DFT results

Tl2GaTiCl6 (P-1)
functional: r2SCAN+U+rVV10
CBM effective mass: 2.70 m_e

La4SbS3 (Pmmm)
functional: r2SCAN+rVV10
centre of gravity of the occupied Sb 5p states with respect to the Fermi energy: -2.52 eV
sulfur 3p occupation number per atom: 4.5
centre of gravity of the occupied S 3p states with respect to the Fermi energy: -4.53 eV

Rh2InSn2 (Pmmn)
functional: r²SCAN
imaginary part of the interband dielectric function at 0.5 eV: 43
imaginary part of the interband dielectric function at 0.75 eV: 34
imaginary part of the interband dielectric function at 1 eV: 29
imaginary part of the interband dielectric function at 1.25 eV: 27
imaginary part of the interband dielectric function at 1.5 eV: 25
imaginary part of the interband dielectric function at 2 eV: 16

MoNiIr (Imm2)
functional: r²SCAN
formation energy from the elements: -0.2 eV per atom